* gas-phase reaction Ru(cymene)(tmm) → Ru(tmm) + cymene, cymene: p-cymene, tmm: trimethylenemethane: optB88-vdW//PBE0-D3(BJ) (remark: not checked against measurements) molar reaction enthalpy at 298 K 297.6 kJ/mol
* amorphous Si3N4 with 4.3 NH2 and 4.3 NH per nm², reaction N-H* + SiMe2Cl2 → N-SiMe2Cl* + HCl (SiMe2Cl2 = dichlorodimethylsilane), 1.16 nm² cell: r2SCAN+rVV10 (remark: not checked against measurements; its edge-sharing tetrahedra may be unusually reactive; one patch of a glass that a learned potential made; other bonds change too; the adsorbed by-product has given its proton to another atom; the slab has a lower form) ΔE, separated reactants → adsorbed products -1.25 eV, desorption energy of the gaseous by-product 1.05 eV
* VSi$_{2}$ (vanadium disilicide) (space group P6$_{2}$22): RPBE on rescaled r2SCAN geometries formation enthalpy -0.45 eV atom⁻¹; vs experiment: formation enthalpy = -125.52 kJ/mol (298 K)
* Sr-Zn compound SrZn$_{5}$ (space group Pnma), structure optimized with r2SCAN, axes chosen so that a > c > b: r2SCAN+SOC a-axis ρ₀λ figure of merit in the constant-mean-free-path approximation 20.1 ×10⁻¹⁶ Ω m², ρλ along the b axis at constant λ 19.6 ×10⁻¹⁶ Ω m², resistivity–mean free path product for transport along c, constant-λ approximation 19.7 ×10⁻¹⁶ Ω m², resistivity times electron mean free path (same λ for all states, from the directional mean of the conductivity) 19.8 ×10⁻¹⁶ Ω m²
* reaction Ti(CH3CH(CH3)O)(CH3C(CH3)O)* → Ti(CH3CH(CH3)O)* + CH3C(CH3)O* on Si-terminated C49-TiSi2(021) (axes a < c < b): optB88-vdW//rev-vdW-DF2 (remark: the same calculation in rev-vdW-DF2 missed its lab check; the surface itself rearranges) energy barrier for the surface reaction from the adsorbed initial state 1.06 eV
* H_i in a-In-Ga-Zn-O (In:Ga:Zn = 2:1:2): HSE06 (remark: a learned potential made the glass; not checked against measurements; some of its traps are shallow in r2SCAN, and may ionise in a larger cell) standard deviation across sites of the energy of a hydroxyl next to two trapped electrons relative to the hydride in charge state -1 0.34 eV
* gaseous LaCl3(NH3), name: amminetrichlorolanthanum: ωB97X-D3(BJ) net atomic charge of lanthanum in the Hirshfeld scheme 0.80 e, partial charge per Cl atom (Hirshfeld) -0.35 e, q$_{Hirshfeld}$(NH3) 0.27 e
* elementary step CC(CF$_{3}$)O* + * → CF$_{3}$CO* + C* on Rh(211): rev-vdW-DF2 (remark: this method missed its lab check) energy barrier for the surface reaction from the adsorbed initial state 1.12 eV
* the reaction AlH* → Al* + H* on Al-terminated RuAl(100): r2SCAN+rVV10//rev-vdW-DF2 (remark: this method puts whole depositions too far uphill) energy of reaction with all species adsorbed separately 0.51 eV
* isolated Sc atom on unsupported graphene with a divacancy whose rim has 4 C sites occupied by O, at the site where it adsorbs: r2SCAN+rVV10 (remark: the spin state depends on the k-mesh) Hirshfeld magnetic moment of Sc 0.00 μB, total spin moment of the cell 0 μB
* Si(111) covered by 1 ML H (one per top Si atom), etch step (*Si)SiH3 + HCl(g) → *SiH + SiH3Cl(g) (HCl breaking the last Si-Si back bond), 1.15 nm² surface cell: transition-state theory on ωB97M-V//r2SCAN+rVV10 (remark: r2SCAN+rVV10 missed its lab check on barriers) base-10 logarithm of the forward rate per unoccupied site in s⁻¹, from the gas at 1 Torr, 25 °C -21.4, base-10 logarithm of the forward rate per unoccupied site in s⁻¹, from the gas at 1 Torr, 250 °C -11.2, base-10 logarithm of the forward rate per unoccupied site in s⁻¹, from the gas at 1 Torr, 600 °C -5.7, log10 k$_{ads}$→TS (s⁻¹) at 25 °C, adsorbed state as reactant -14.4
* GaAs (gallium arsenide) (space group F$\bar{4}$3m), Sb substituting for Ga at an intrinsic stacking fault (ISF) on (111), net charge 0 e: PBEsol on rescaled r2SCAN geometries (VASP) (remark: not checked against measurements) segregation energy at the site closest to the fault plane (negative = bound) -0.252 eV